Computed values

formula; space group; case; method; a-axis lattice constant [Å]; b-axis lattice constant [Å]; c lattice constant [Å]; avg. dopant–NN distance (3 neighbors) [Å]; per-atom volume change ΔV/V0 [%]
Ge3C; Cm, no. 8; substitutional In impurity at the Ge site (site 1 of 12), 1-in-36 replacement; r²SCAN; 6.283; 3.628; 24.35; 2.360; 0.410